Calculations on an O atom (bonded to 1 In, 1 Ga and 2 Zn; 3.66 Å from the defect) at interstitial H (charge -1; as a hydroxyl; nearest metals In at 2.4 Å, In at 2.6 Å, Zn at 2.6 Å, Zn at 2.8 Å and Ga at 2.9 Å) in amorphous InGaZnO4 (cooled at 270 K/ps) with HSE06 on r²SCAN geometries (remark: such values missed their lab check; a learned potential made the glass; it may ionize in a larger cell; metals trap two of the electrons, and in HSE06 such forms are almost never as stable as charge +1; includes a lasting rearrangement of the glass) yield a ¹⁷O quadrupolar coupling constant C_Q of -2.61 MHz.
Calculations on an O atom (bonded to 2 Ga and 1 Zn; 2.93 Å from the defect) at interstitial H (charge +1; as a hydroxyl; nearest metals Ga at 2.3 Å, Zn at 2.4 Å, Zn at 2.5 Å, Zn at 2.7 Å and Ga at 2.9 Å) in amorphous In-Ga-Zn oxide (In:Ga:Zn = 1:3:2) with HSE06 on r²SCAN geometries (remark: such values missed their lab check; a learned potential made the glass; includes a lasting rearrangement of the glass) yield a ¹⁷O quadrupolar coupling constant C_Q of 4.67 MHz.
With HSE06 on r²SCAN geometries, we obtain for an O atom (bonded to 2 In and 1 Zn; 2.69 Å from the defect) at an O vacancy (charge 0; the missing O was bonded to 3 In and 1 Zn; nearest metals In at 1.8 Å, In at 2.0 Å, Zn at 2.5 Å, In at 2.7 Å and In at 3.5 Å) in a-In-Zn-O (cation ratio In:Zn = 1:3) (remark: such values missed their lab check; a learned potential made the glass; it may ionize in a larger cell) a ¹⁷O quadrupolar coupling constant C_Q of -2.80 MHz.
Calculations on an O atom (bonded to 1 In and 2 Ga; 3.06 Å from the defect) at interstitial H (charge -1; as H on metal; nearest metals Ga at 1.5 Å, Ga at 2.7 Å, Ga at 2.9 Å, In at 3.2 Å and Ga at 3.3 Å) in a-In-Ga-O (cation ratio In:Ga = 1:5) with LAK on r²SCAN geometries (remark: such values missed their lab check; a learned potential made the glass; usually not the lowest form at this charge; includes a lasting rearrangement of the glass) yield a ¹⁷O quadrupolar coupling constant C_Q of 3.46 MHz.
With DFT-r2SCAN, we obtain for an O atom (bonded to 3 In and 1 Zn; 1.79 Å from the defect) at interstitial H (charge +1; as a hydroxyl; nearest metals In at 2.3 Å, In at 2.5 Å, In at 2.6 Å, Zn at 2.7 Å and In at 2.8 Å) in amorphous In-Ga-Zn oxide (In:Ga:Zn = 3:2:1) (remark: such values missed their lab check; a learned potential made the glass) a ¹⁷O quadrupolar coupling constant C_Q of 2.77 MHz and a quadrupolar asymmetry parameter ηQ of 0.65.
With DFT-r2SCAN, we obtain for an O atom (bonded to 2 In and 1 Zn; 2.44 Å from the defect) at an O vacancy with one H 2.7 Å away (charge -1; as H on metal; the missing O was bonded to 2 In and 1 Ga; the metals nearest to the vacant site are In at 1.5 Å, Ga at 1.7 Å, In at 2.9 Å, Zn at 3.2 Å and In at 3.3 Å) in a-InGaZnO (In:Ga:Zn = 3:1:1) (remark: such values missed their lab check; a learned potential made the glass; metals trap two of the electrons, and in HSE06 such forms are almost never as stable as charge +1; includes a lasting rearrangement of the glass) a ¹⁷O quadrupolar coupling constant C_Q of 3.92 MHz and a quadrupolar asymmetry parameter ηQ of 0.64.
With DFT-r2SCAN, we obtain for an O atom (bonded to 2 In and 1 Zn; 1.67 Å from the defect) at interstitial H (charge -1; as a hydroxyl; nearest metals Zn at 2.5 Å, Zn at 2.6 Å, In at 2.7 Å, In at 2.8 Å and In at 2.9 Å) in amorphous In-Zn oxide (In:Zn = 2:1) (remark: such values missed their lab check; a learned potential made the glass; metals trap two of the electrons, and in HSE06 such forms are almost never as stable as charge +1; includes a lasting rearrangement of the glass) a ¹⁷O quadrupolar coupling constant C_Q of 3.99 MHz and a quadrupolar asymmetry parameter ηQ of 0.71.
Calculations on an O atom (bonded to 2 Ga and 1 Zn; 3.07 Å from the defect) at an O vacancy holding one H (charge +1; as H on metal; the missing O was bonded to 3 Ga; nearest metals Ga at 1.6 Å, Ga at 2.2 Å, Ga at 2.7 Å, Zn at 3.2 Å and Ga at 3.5 Å) in a-Ga-Zn-O (cation ratio Ga:Zn = 2:1) with HSE06 on r²SCAN geometries (remark: such values missed their lab check; a learned potential made the glass) yield a ¹⁷O quadrupolar coupling constant C_Q of 5.29 MHz.
With HSE06 on r²SCAN geometries, we obtain for an O atom (bonded to 1 Ga and 2 Zn; 2.60 Å from the defect) at interstitial H (charge -1; as a hydroxyl; nearest metals Zn at 2.2 Å, Zn at 2.5 Å, Ga at 2.7 Å, Ga at 2.8 Å and Ga at 3.0 Å) in a-Ga-Zn-O (cation ratio Ga:Zn = 1:1) (remark: such values missed their lab check; a learned potential made the glass; metals trap two of the electrons) a ¹⁷O quadrupolar coupling constant C_Q of 4.26 MHz.
Calculations on an O atom (bonded to 1 In and 2 Ga at 1.83 to 2.16 Å) in amorphous In-Ga oxide (In:Ga = 1:2) (defect-free, quenched sample 7) with r²SCAN with semicore states (remark: such values missed their lab check; a learned potential made the glass) yield a ¹⁷O quadrupolar coupling constant C_Q of 4.18 MHz.
Calculations on an O atom (bonded to 3 In and 1 Ga; 3.54 Å from the defect) at an O vacancy holding one H (charge -1; as H on metal; the missing O was bonded to 3 In and 1 Ga; nearest metals Ga at 1.5 Å, In at 2.4 Å, In at 2.4 Å, In at 2.5 Å and Ga at 3.6 Å) in a-In-Ga-O (cation ratio In:Ga = 1:1) with DFT-r2SCAN (remark: such values missed their lab check; a learned potential made the glass; it may ionize in a larger cell; metals trap two of the electrons, and in HSE06 such forms are almost never as stable as charge +1) yield a ¹⁷O quadrupolar coupling constant C_Q of -1.84 MHz and a quadrupolar asymmetry parameter ηQ of 0.67.
With HSE06 on r²SCAN geometries, we obtain for an O atom (neighbours Ga at 1.80 Å (which has 4 O), Ga at 1.83 Å (5 O); 2.92 Å from the defect) at an O vacancy holding one H (charge -1; as H on metal; the missing O was bonded to 3 Ga; nearest metals Ga at 1.7 Å, Ga at 1.7 Å, Ga at 1.7 Å, Ga at 3.5 Å and Ga at 3.7 Å) in a-InGaZnO (In:Ga:Zn = 1:4:1) (remark: such values missed their lab check; a learned potential made the glass; metals trap two of the electrons, and in HSE06 such forms are almost never as stable as charge +1) a ¹⁷O quadrupolar coupling constant C_Q of -7.76 MHz and a quadrupolar asymmetry parameter ηQ of 0.18.
With DFT-r2SCAN, we obtain for an O atom (bonded to 1 Ga and 2 Zn; 2.68 Å from the defect) at interstitial H (charge -1; as a hydroxyl; nearest metals Zn at 2.4 Å, Zn at 2.4 Å, Zn at 2.5 Å, Ga at 2.6 Å and Zn at 2.8 Å) in a-Ga-Zn-O (cation ratio Ga:Zn = 1:5) (remark: such values missed their lab check; a learned potential made the glass; metals trap two of the electrons, and in HSE06 such forms are almost never as stable as charge +1) a ¹⁷O quadrupolar coupling constant C_Q of 4.17 MHz and a quadrupolar asymmetry parameter ηQ of 0.03.
With LAK on r²SCAN geometries, we obtain for an O atom (bonded to 2 In and 1 Ga; 3.20 Å from the defect) at an O vacancy holding one H (charge +1; as H on metal; the missing O was bonded to 4 In; nearest metals In at 2.2 Å, In at 2.2 Å, In at 2.4 Å, In at 2.6 Å and In at 3.6 Å) in a-In-Ga-O (cation ratio In:Ga = 2:1) (remark: such values missed their lab check; a learned potential made the glass) a ¹⁷O quadrupolar coupling constant C_Q of 3.55 MHz.
With r²SCAN with semicore states, we obtain for an O atom (bonded to 4 Zn at 1.94 to 2.02 Å) in a-InGaZnO (In:Ga:Zn = 1:3:6) (quenched sample no. 7, free of defects) (remark: such values missed their lab check; a learned potential made the glass) a ¹⁷O quadrupolar coupling constant C_Q of 2.29 MHz.
Calculations on an O atom (of a hydroxyl; neighbours Zn at 2.07 Å (which has 4 O), Zn at 2.07 Å (4 O), In at 2.26 Å (6 O); H at 0.967 Å; 0.97 Å from the defect) at an O vacancy holding two H (charge +2; as one H on metal and a hydroxyl; the missing O was bonded to 4 In; nearest metals In at 2.1 Å, In at 2.3 Å, In at 2.3 Å, In at 2.6 Å and Ga at 3.5 Å) in a-InGaZnO (In:Ga:Zn = 3:1:2) with HSE06 on r²SCAN geometries (remark: such values missed their lab check; a learned potential made the glass) yield a ¹⁷O quadrupolar coupling constant C_Q of -6.46 MHz and a quadrupolar asymmetry parameter ηQ of 0.47.